Calculated properties

Compound & Space group & Method & Enthalpy of formation [eV/atom] \\
\hline
Ni20Ga3B6 & Fm-3m & r2SCAN & -0.32 \\
CaLa2RhO6 & P21/c & r2SCAN & -2.81 \\
NaBa$_{3}$NpO$_{6}$ & #167 & r2SCAN+U & -3.00 \\
Zr$_{6}$AuBi$_{2}$ & #189 & r2SCAN & -0.46 \\